Simulation summary

Compound & Symmetry & Method & Absorption of a small sphere in water (400 to 700 nm) [μm²/μm³] & Absorption of a small sphere in water (700 to 1350 nm) [μm²/μm³] \\
\hline
Ca2Pt7 & R-3m & r²SCAN & 17 & 3.9 \\
calcium gallium bromide Ca2GaBr & #11 & r2SCAN+rVV10 & 23 & 5.1 \\